DFT results

At the r2SCAN level, Ta5Nb5Mo2 (C2/m) shows a volume per atom of 17.6 Å3/atom. According to r2SCAN, the (20-1) surface of GeSi2S6 (C2/c) has a surface energy σ of 0.25 J/m². At the r2SCAN level, Mg3RhY (Cmcm) shows an E_f of -0.16 eV per atom. At the r2SCAN level, AlInMnS4 (I-4) shows an E_f of -1.04 eV per atom. According to r²SCANh, F6In2Mn (Imma) has a magnetization M of 0.00 μB/atom. At the r2SCAN level, La3O10Re2 (C2/m) shows a computed minimum direct energy gap of 0.60 eV. At the linear response in r²SCAN level, Hf3Ge2 (P4/mbm) shows an electron-phonon coupling parameter λ_el-ph of 0.48. At the r²SCAN+rVV10 level, Sn3Se4 (R-3m) shows a mass density of 6.08 g/cm^3, an energy relative to competing phases of 38 meV per atom, a cohesive energy of 3.45 eV per atom and a density of states at the Fermi level of 0.33 per eV per atom. According to Boltzmann equation in PET-MAD, on a structure that the potential relaxed and DFT didn't, HgMgS2 (P-4m2) (temperature: 300) has a relative coherence contribution to the lattice thermal conductivity at 300 K (BTE, machine-learned potential) of 4.00 %, a 4ph share of the total scattering rate of heat-carrying phonons at 300 K (phonon BTE with an ML potential) of 29.0 %, a phonon mean free path at 50% cumulative lattice thermal conductivity at 300 K (BTE, machine-learning potential) of 9.6 nm, a κ_lat (a axis, 300 K, MLIP-BTE) of 3.09 W/mK, a lattice thermal conductivity κ_b at 300 K from BTE calculations with an ML potential of 3.09 W/mK and a c-axis lattice thermal conductivity at 300 K from the Boltzmann transport equation with a machine-learned potential of 1.41 W/mK. At the r2SCAN level, the (10-10) surface of Ag3Mg2SbO6 (R-3c) shows a surface energy σ of 1.39 J/m². At the r2SCAN level, Ca2BiF (Cmcm) shows a mass density of 5.08 g/cm^3, an energy relative to competing phases of 7 meV per atom and a cohesive energy of 4.09 eV per atom. According to r2SCAN, Al3CrMg2S8 (R-3m) has a MFP below which phonons contribute 50% of κ_lat at 300 K (r²SCAN, BTE) of 85.2 nm and a four-phonon contribution to the total scattering rate of heat-carrying phonons at 300 K (r2SCAN) of 4.14 %. According to phonons alone in r²SCAN, at 300 K, LaNi2Si2 (I4/mmm) has an electron λ_mfp (300 K, r2SCAN, any SOC correction applied) of 5.3 nm and a phonon-limited electrical resistivity at 300 K (r2SCAN, including any spin-orbit correction) of 26.47 μΩ·cm. According to r2SCAN, MgSn2O3 (Pnma) has a bulk modulus K of 53 GPa. According to PBEsol, B2CCo2Y (I4/mmm) has an elastic shear modulus of 74 GPa and an elastic modulus of 199 GPa. At the r²SCAN+rVV10 level, Se7Y5 (C2/m) shows a mass density of 5.37 g/cm^3, an energy relative to competing phases of 5 meV per atom, a cohesive energy of 5.57 eV per atom and a density of states at the Fermi level of 0.13 per eV per atom.